Calculated properties

Crystal  Symmetry  Theory  Result
CdYbBaSb2  No. 36  r2SCAN+rVV10  atomic volume 32 A^3/atom
InTeCl  No. 12  r2SCAN+rVV10  mass per unit volume 5.10 g/cc; energy relative to the most stable decomposition products 16 meV per atom; atomization energy per atom 3.02 eV atom⁻¹
(HF)3(NF3)  R3  rev-vdW-DF2  mass per unit volume 1.77 g/cc; energy relative to the most stable decomposition products 48 meV per atom
Cs2TeSeS  No. 62  r2SCAN+rVV10  magnetization M 0.0 μB/atom